r2SCAN predicts that the (010) surface of LiMg2GeP3 in Cc has an IP of 4.51 eV. r2SCAN+rVV10 predicts that the (100) surface of RuMo2Se4 in P-1 has an IP of 5.40 eV. r2SCAN+rVV10 predicts that the (11-20) surface of Ga3AsS3 in R3m has an IP of 5.97 eV. r2SCAN+rVV10 predicts that the (100) surface of SrThAsP in F-43m has an IP of 4.06 eV. r2SCAN+rVV10 gives the (0001) surface of LuGeSe3 in P-31m an IP of 6.48 eV. r2SCAN+rVV10 gives the (100) surface of Ag2SiS3 in Imm2 an IP of 5.74 eV. r2SCAN predicts that the (100) surface of calcium-ferrite-type CaGa2O4 in Pnma has an IP of 4.36 eV. r2SCAN predicts that the (101) surface of Rb3TbF6 in I4/mmm (remark: 4f levels left out) has an IP of 6.31 eV.